(OH + H)/Si(100)-(2×1) at one pair per dimer with all OH along the same edge of the row, reaction O-H* + O-SiH3* → (O)2SiH2* + H2 (later ligand exchange; following O-H* + SiH3(NiPr2) → O-SiH3* + HNiPr2; the grafted Si is bonded to one O of the surface), simulation cell of area 1.18 nm²; r2SCAN+rVV10 (remark: may be largely strain); length of the new silicon–oxygen bond in the reaction product: 1.65 Å
α-cristobalite SiO2(101) with 4.9 single silanols per nm², reaction O-H* + Si(OEt)4 + MeNH2 → O-Si(OEt)3* + EtOH + MeNH2 (first ligand exchange), 1.63 nm² cell; r2SCAN+rVV10; length of the new silicon–oxygen bond in the reaction product: 1.62 Å
chlorinated α-Al2O3(0001), with 5.1 terminal Cl and 5.1 bridging OH per nm², reaction O-H* + SiH(NMe2)3 → O-SiH(NMe2)2* + HNMe2 (first ligand exchange), 1.37 nm² cell; r2SCAN+rVV10; r(Si-O), bond formed, in the product geometry: 1.68 Å